Computed values

formula, system, theory, remark, result
amorphous InGaZnO4 cooled from the melt at 270 K/ps, "In atom (bonded to 5 O; 3.14 Å from the defect) at an O vacancy (charge +2; the missing O was bonded to 1 In, 1 Ga and 1 Zn; nearest metals In at 2.6 Å, Zn at 2.7 Å, Zn at 2.8 Å, Ga at 2.9 Å and In at 3.1 Å)", LAK on r2SCAN geometries, "such values missed their lab check, which had only other elements; a learned potential made the glass; includes a lasting rearrangement of the glass", quadrupole coupling constant C_Q of ¹¹⁵In 202 MHz
"indium gallium oxide (amorphous, 1 In per 1 Ga)", "In atom (bonded to 5 O; 3.21 Å from the defect) at an O vacancy (charge +2; the missing O was bonded to 2 In and 1 Ga; nearest metals In at 2.1 Å, Ga at 2.5 Å, In at 2.6 Å, In at 3.2 Å and In at 3.3 Å)", LAK on r2SCAN geometries, "such values missed their lab check, which had only other elements; a learned potential made the glass; includes a lasting rearrangement of the glass", quadrupole coupling constant C_Q of ¹¹⁵In 262 MHz
amorphous phase of In-Ga-Zn-O with 4:1:1 cation stoichiometry, "In atom (bonded to 6 O; to 5 O without the defect; 2.60 Å from the defect) at interstitial H (charge -1; as a hydroxyl; nearest metals Zn at 2.3 Å, In at 2.5 Å, In at 2.6 Å, In at 2.6 Å and In at 2.8 Å)", r2SCAN, "such values missed their lab check, which had only other elements; a learned potential made the glass; it may ionize in a larger cell; metals trap two of the electrons, and in HSE06 such forms are almost never as stable as charge +1", quadrupole coupling constant C_Q of ¹¹⁵In -269 MHz; quadrupolar asymmetry parameter η_Q 0.84
amorphous In-Zn oxide (In:Zn = 1:1), "In atom (bonded to 5 O at 2.01 to 2.38 Å), defect-free, quenched sample 2", LAK on r2SCAN geometries, "such values missed their lab check, which had only other elements; a learned potential made the glass", quadrupole coupling constant C_Q of ¹¹⁵In -380 MHz
amorphous phase of In-Ga-Zn-O with 3:1:2 cation stoichiometry, "In atom (bonded to 6 O; 3.31 Å from the defect) at interstitial H (charge -1; as a hydroxyl; nearest metals Zn at 2.4 Å, Zn at 2.4 Å, Zn at 2.5 Å, In at 2.8 Å and In at 2.9 Å)", r2SCAN, "such values missed their lab check, which had only other elements; a learned potential made the glass; metals trap two of the electrons, and in HSE06 such forms are almost never as stable as charge +1", quadrupole coupling constant C_Q of ¹¹⁵In 132 MHz; quadrupolar asymmetry parameter η_Q 0.60
amorphous phase of In-Ga-Zn-O with 4:2:3 cation stoichiometry, "In atom (bonded to 6 O at 2.10 to 2.46 Å), quenched sample no. 2, free of defects", LAK on r2SCAN geometries, "such values missed their lab check, which had only other elements; a learned potential made the glass", quadrupole coupling constant C_Q of ¹¹⁵In -205 MHz
amorphous In-Zn oxide (In:Zn = 5:1), "In atom (neighbours O at 2.10, 2.13, 2.25, 2.32 and 2.38 Å; nearest metal In at 3.32 Å; 4.0 Å from the defect) at an O vacancy (charge +2; the missing O was bonded to 4 In; nearest metals In at 2.1 Å, In at 2.2 Å, In at 2.3 Å, In at 2.3 Å and In at 3.4 Å)", LAK on r2SCAN geometries, "such values missed their lab check, which had only other elements; a learned potential made the glass; includes a lasting rearrangement of the glass", quadrupole coupling constant C_Q of ¹¹⁵In -232 MHz; quadrupolar asymmetry parameter η_Q 0.60
amorphous phase of In-Ga-Zn-O with 2:1:2 cation stoichiometry, "In atom (bonded to 5 O; 3.98 Å from the defect) at an O vacancy (charge 0; the missing O was bonded to 3 In; nearest metals In at 1.8 Å, In at 1.9 Å, In at 2.5 Å, In at 3.2 Å and Zn at 3.5 Å)", HSE06 on r2SCAN geometries, "such values missed their lab check, which had only other elements; a learned potential made the glass", quadrupole coupling constant C_Q of ¹¹⁵In -275 MHz
amorphous phase of In-Ga-Zn-O with 3:1:1 cation stoichiometry, "In atom (neighbours O at 2.03, 2.04, 2.08 and 2.12 Å; nearest metal In at 3.22 Å; 2.35 Å from the defect) at an O vacancy (charge +2; the missing O was bonded to 4 In; nearest metals In at 2.4 Å, Ga at 2.4 Å, In at 2.6 Å, In at 2.7 Å and In at 2.7 Å)", LAK on r2SCAN geometries, "such values missed their lab check, which had only other elements; a learned potential made the glass; the structure isn't a minimum in HSE06; the sign means little, as η is near 1", quadrupole coupling constant C_Q of ¹¹⁵In 264 MHz; quadrupolar asymmetry parameter η_Q 0.98
amorphous In2O3, "In atom (bonded to 6 O; 3.47 Å from the defect) at interstitial H (charge +1; as a hydroxyl; nearest metals In at 2.7 Å, In at 2.7 Å, In at 2.8 Å, In at 3.1 Å and In at 3.3 Å)", HSE06 on r2SCAN geometries, "such values missed their lab check, which had only other elements; a learned potential made the glass; includes a lasting rearrangement of the glass", quadrupole coupling constant C_Q of ¹¹⁵In -333 MHz
amorphous phase of In-Ga-Zn-O with 2:3:1 cation stoichiometry, "In atom (bonded to 6 O; 3.18 Å from the defect) at interstitial H (charge +1; as a hydroxyl; nearest metals Ga at 2.4 Å, Ga at 2.5 Å, Ga at 2.8 Å, Ga at 2.8 Å and In at 3.2 Å)", r2SCAN, "such values missed their lab check, which had only other elements; a learned potential made the glass", quadrupole coupling constant C_Q of ¹¹⁵In -175 MHz; quadrupolar asymmetry parameter η_Q 0.55
"indium gallium oxide (amorphous, 3 In per 1 Ga)", "In atom (bonded to 6 O; 3.26 Å from the defect) at an O vacancy holding two H (charge +2; as one H on metal and a hydroxyl; the missing O was bonded to 2 In and 2 Ga; nearest metals Ga at 2.0 Å, In at 2.2 Å, Ga at 2.2 Å, In at 2.7 Å and Ga at 3.4 Å)", LAK on r2SCAN geometries, "such values missed their lab check, which had only other elements; a learned potential made the glass; the sign means little, as η is near 1", quadrupole coupling constant C_Q of ¹¹⁵In -108 MHz
amorphous phase of In-Ga-Zn-O with 1:2:1 cation stoichiometry, "In atom (neighbours O at 2.11, 2.11, 2.13 and 2.17 Å; H at 1.88 Å; nearest metal Ga at 3.06 Å; 1.88 Å from the defect) at an O vacancy holding one H (charge +1; as H on metal; the missing O was bonded to 2 In and 1 Ga; nearest metals In at 2.0 Å, In at 2.1 Å, Ga at 3.0 Å, In at 3.3 Å and Zn at 3.3 Å)", HSE06 on r2SCAN geometries, "such values missed their lab check, which had only other elements; a learned potential made the glass", quadrupole coupling constant C_Q of ¹¹⁵In 176 MHz; quadrupolar asymmetry parameter η_Q 0.67
amorphous phase of In-Ga-Zn-O with 10:1:1 cation stoichiometry, "In atom (bonded to 5 O; 2.86 Å from the defect) at interstitial H (charge -1; as a hydroxyl; nearest metals Zn at 2.3 Å, Ga at 2.4 Å, In at 2.6 Å, In at 2.6 Å and In at 2.9 Å)", HSE06 on r2SCAN geometries, "such values missed their lab check, which had only other elements; a learned potential made the glass; it may ionize in a larger cell; metals trap two of the electrons, and in HSE06 such forms are almost never as stable as charge +1; includes a lasting rearrangement of the glass", quadrupole coupling constant C_Q of ¹¹⁵In 215 MHz
amorphous In-Ga-Zn oxide (In:Ga:Zn = 2:1:1), "In atom (bonded to 5 O at 2.09 to 2.17 Å), defect-free, quenched sample 1", r2SCAN with semicore states, "such values missed their lab check, which had only other elements; a learned potential made the glass", quadrupole coupling constant C_Q of ¹¹⁵In 394 MHz
"indium gallium oxide (amorphous, 2 In per 1 Ga)", "In atom (bonded to 5 O; 3.28 Å from the defect) at an O vacancy (charge +2; the missing O was bonded to 1 In and 2 Ga; nearest metals Ga at 2.1 Å, In at 2.4 Å, Ga at 2.6 Å, In at 3.3 Å and In at 3.3 Å)", HSE06 on r2SCAN geometries, "such values missed their lab check, which had only other elements; a learned potential made the glass", quadrupole coupling constant C_Q of ¹¹⁵In 236 MHz
amorphous phase of In-Ga-Zn-O with 5:1:3 cation stoichiometry, "In atom (bonded to 6 O; 3.95 Å from the defect) at an O vacancy holding one H (charge -1; as H on metal; the missing O was bonded to 2 In, 1 Ga and 1 Zn; nearest metals In at 1.8 Å, In at 1.9 Å, In at 2.7 Å, In at 3.3 Å and Ga at 3.6 Å)", LAK on r2SCAN geometries, "such values missed their lab check, which had only other elements; a learned potential made the glass; it may ionize in a larger cell; metals trap two of the electrons, and in HSE06 such forms are almost never as stable as charge +1", quadrupole coupling constant C_Q of ¹¹⁵In -232 MHz